Calculated properties

crystal & space group & theory & result \\
\hline
BaTe$_6$ & No. 11 & r2SCAN+rVV10 & Fermi-level density of states 0.27 per eV per atom \\
Cu3Mn3Te8 & R-3m & r²SCAN & Mn atomic magnetic moment μ(Mn) 3.84 μ_B \\
RaRh4O8 & R-3m & r²SCAN & Drude plasma frequency 1.52 eV; Fermi velocity v$_F$ (rms) 1.80 ×10⁵ m/s; ρλ 41.3 ×10⁻¹⁶ Ω m²; smallest principal plasma frequency 0.18 eV; maximum plasma energy ħω_p 1.86 eV; ρ × λ (best axis) 27.8 ×10⁻¹⁶ Ω m² \\
Al$_2$AuAgLa & No. 119 & r²SCAN & Fermi-level density of states 0.53 per eV per atom \\
LaPt2GaAl & P4/nmm & r²SCAN & average Bader charge of La 1.65 e; average Bader charge of Pt -1.93 e; average Bader charge of Ga 0.41 e; average Bader charge of Al 1.80 e \\
Rb$_2$CuCr$_4$O$_{14}$·2H$_2$O & No. 2 & r²SCAN & elastic modulus c$_{24}$ -1.4 GPa; elastic modulus c$_{25}$ -2.5 GPa; elastic modulus c$_{26}$ 6.9 GPa; elastic modulus c$_{34}$ -1.0 GPa; elastic modulus c$_{35}$ 5.4 GPa; elastic modulus c$_{36}$ 5.6 GPa \\
Ga$_2$Pu & No. 191 & r²SCAN & dip position in the reflection spectrum 530 nm; reflectivity at the bottom of the spectral dip 38 % \\
Cl$_3$F & No. 36 & r2SCAN+rVV10 & average volume per atom 23.3 Å³ per atom \\